First-principles data

Compound; Case; Theory; Remark; Result
a 5-layer stack of BN in Ab Ca Ab Bc Cb stacking; sites lettered from the bottom, anions in capitals; optB86b-vdW; not checked against measurements; "avg. ESP at layer 2 atoms minus avg. ESP at layer 1 atoms (bottom-up numbering) -112.5 mV; avg. ESP at layer 3 atoms minus avg. ESP at layer 2 atoms (bottom-up numbering) 141.5 mV; avg. ESP at layer 4 atoms minus avg. ESP at layer 3 atoms (bottom-up numbering) 143.0 mV; avg. ESP at layer 5 atoms minus avg. ESP at layer 4 atoms (bottom-up numbering) -19.2 mV"
a 5-layer stack of MoS2 in AbA BcB AbA CaC AbA stacking; sites lettered from the bottom, anions in capitals; optB86b-vdW; not checked against measurements; "avg. ESP at layer 2 atoms minus avg. ESP at layer 1 atoms (bottom-up numbering) -48.8 mV; avg. ESP at layer 3 atoms minus avg. ESP at layer 2 atoms (bottom-up numbering) 58.0 mV; avg. ESP at layer 4 atoms minus avg. ESP at layer 3 atoms (bottom-up numbering) 58.3 mV; avg. ESP at layer 5 atoms minus avg. ESP at layer 4 atoms (bottom-up numbering) -65.6 mV"
stack of α-In2Se3 (fourfold side down), α-In2Se3 (fourfold side up) and α-In2Se3 (fourfold side down) (bottom to top) in AbBcA BcAaB AbBcA stacking; stacking listed bottom to top, anions in uppercase; r²SCAN+rVV10; not checked against measurements; "avg. ESP at layer 2 atoms minus avg. ESP at layer 1 atoms (bottom-up numbering) 5.5 mV; upward e⁻ transfer (layer 1 → layer 2) -0.01 ×10¹² cm⁻²; avg. ESP at layer 3 atoms minus avg. ESP at layer 2 atoms (bottom-up numbering) -16.1 mV; upward e⁻ transfer (layer 2 → layer 3) 0.05 ×10¹² cm⁻²"
a 5-layer stack of WSe2 in AbA BcB CbC BcB AbA stacking; sites lettered from the bottom, anions in capitals; rev-vdW-DF2; not checked against measurements; "avg. ESP at layer 2 atoms minus avg. ESP at layer 1 atoms (bottom-up numbering) -41.9 mV; avg. ESP at layer 3 atoms minus avg. ESP at layer 2 atoms (bottom-up numbering) -1.0 mV; avg. ESP at layer 4 atoms minus avg. ESP at layer 3 atoms (bottom-up numbering) 1.0 mV; avg. ESP at layer 5 atoms minus avg. ESP at layer 4 atoms (bottom-up numbering) 41.9 mV"
a 4-layer stack of MoSe2 in AbA CaC AcA CbC stacking; sites lettered from the bottom, anions in capitals; rev-vdW-DF2 with spin-orbit coupling; not checked against measurements; "avg. ESP at layer 2 atoms minus avg. ESP at layer 1 atoms (bottom-up numbering) 61.5 mV; avg. ESP at layer 3 atoms minus avg. ESP at layer 2 atoms (bottom-up numbering) 0.0 mV; avg. ESP at layer 4 atoms minus avg. ESP at layer 3 atoms (bottom-up numbering) -61.5 mV"
a 3-layer stack of MoSi2N4 in AbBcBbA BcCaCcB CbBaBbC stacking; sites lettered from the bottom, anions in capitals; rev-vdW-DF2 with spin-orbit coupling; not checked against measurements; "avg. ESP at layer 2 atoms minus avg. ESP at layer 1 atoms (bottom-up numbering) 138.1 mV; avg. ESP at layer 3 atoms minus avg. ESP at layer 2 atoms (bottom-up numbering) -0.7 mV"
5-layer stack of InSe in AbbA BccB AbbA BccB AbbA stacking; stacking listed bottom to top, anions in uppercase; DFT (LDA); not checked against measurements; "avg. ESP at layer 2 atoms minus avg. ESP at layer 1 atoms (bottom-up numbering) 3.6 mV; avg. ESP at layer 3 atoms minus avg. ESP at layer 2 atoms (bottom-up numbering) 21.4 mV; avg. ESP at layer 4 atoms minus avg. ESP at layer 3 atoms (bottom-up numbering) -21.4 mV; avg. ESP at layer 5 atoms minus avg. ESP at layer 4 atoms (bottom-up numbering) -3.6 mV"
5-layer stack of WS2 in AbA CaC BcB AbA BaB stacking; stacking listed bottom to top, anions in uppercase; DFT (LDA); not checked against measurements; "avg. ESP at layer 2 atoms minus avg. ESP at layer 1 atoms (bottom-up numbering) 91.1 mV; avg. ESP at layer 3 atoms minus avg. ESP at layer 2 atoms (bottom-up numbering) 78.8 mV; avg. ESP at layer 4 atoms minus avg. ESP at layer 3 atoms (bottom-up numbering) 77.9 mV; avg. ESP at layer 5 atoms minus avg. ESP at layer 4 atoms (bottom-up numbering) -12.2 mV"
stack of α-In2Se3-type Ga2Se3 (fourfold side up), α-In2Se3-type Ga2Se3 (fourfold side down) and α-In2Se3-type Ga2Se3 (fourfold side down) (bottom to top) in AcBbA BcCaB CaAbC stacking; stacking listed bottom to top, anions in uppercase; optB86b-vdW; "not checked against measurements; rough, as the gap is nearly or fully closed"; "avg. ESP at layer 2 atoms minus avg. ESP at layer 1 atoms (bottom-up numbering) 84.4 mV; avg. ESP at layer 3 atoms minus avg. ESP at layer 2 atoms (bottom-up numbering) -833.5 mV"
5-layer stack of GaS in AbbA CaaC AbbA CaaC AbbA stacking; stacking listed bottom to top, anions in uppercase; rev-vdW-DF2 with spin-orbit coupling; not checked against measurements; "avg. ESP at layer 2 atoms minus avg. ESP at layer 1 atoms (bottom-up numbering) 22.6 mV; avg. ESP at layer 3 atoms minus avg. ESP at layer 2 atoms (bottom-up numbering) -16.1 mV; avg. ESP at layer 4 atoms minus avg. ESP at layer 3 atoms (bottom-up numbering) 16.1 mV; avg. ESP at layer 5 atoms minus avg. ESP at layer 4 atoms (bottom-up numbering) -22.6 mV"
3L GaSe (AbbA BccB CaaC); stacking listed bottom to top, anions in uppercase; HSE06 on r²SCAN+rVV10 geometries; not checked against measurements; "avg. ESP at layer 2 atoms minus avg. ESP at layer 1 atoms (bottom-up numbering) -7.8 mV; avg. ESP at layer 3 atoms minus avg. ESP at layer 2 atoms (bottom-up numbering) -23.1 mV"